DFT results

- indium gallium aluminum phosphide InGaAl3P5 [Cm], point defect V(P)^{0} (site 4 of 5), calculated in a cell of 30 atoms: r²SCAN cell spin magnetic moment 1.001 Bohr magnetons, maximum spin magnetic moment on a single atom 0.100 Bohr magnetons
- scandium tantalum oxide ScTaO4 [P21/c], point defect N(O) (next to 1 Sc and 2 Ta), substitution level 1/24: PBEsol cell spin magnetic moment 1 Bohr magnetons, maximum spin magnetic moment on a single atom 0.447 Bohr magnetons
- In4Ga2PAs5 [Pmm2], point defect V(As)^{0} (site 5 of 5), calculated in a cell of 24 atoms: r²SCAN (remark: doubtful) cell spin magnetic moment 0.469 Bohr magnetons, maximum spin magnetic moment on a single atom 0.055 Bohr magnetons
- lithium mercury thallium sulfide LiHg2TlS4 [I-42m], point defect Au(Hg), substitution level 1/8: LDA (remark: doubtful) cell spin magnetic moment 0.014 Bohr magnetons, maximum spin magnetic moment on a single atom 0.004 Bohr magnetons